DFT results

## HgInF5 (Cmcm)
PBEsol results
bulk modulus B: 63 GPa

## BeCdZnS3 (Cm)
r2SCAN results
CBM effective mass: 0.24 mₑ